Simulation summary

PBE run on W₂MoO₉ (space group Cmmm) finished: maximum first-shell O–neighbour separation r_max = 1.921 Å
PBE run on CSi3 (space group Pmn21) finished: lowest optical-branch frequency at the BZ center (negative for an imaginary mode) = 112.8 cm^-1
HSE06 run on Mo₂STe₃ (space group P3m1), biaxial ε_∥ = +1%, (0001) plane finished: theoretical direct band gap = 0.868 eV
PBEsol run on Sc₅Al₃N₈ (space group P6̄m2), P6̄m2 ordered phase, 75% dissimilar pairs finished: theoretical direct band gap = 1.958 eV